First-principles data

| Compound | Symmetry | Case | Theory | Remark | Substitution energy [eV] |
|---|---|---|---|---|---|
| tetragonal HfGeSe | P4/nmm, No. 129 | Cl_Se defect, sublattice concentration 1/16 | r2SCAN+D3(BJ) | doubtful | 0.5 |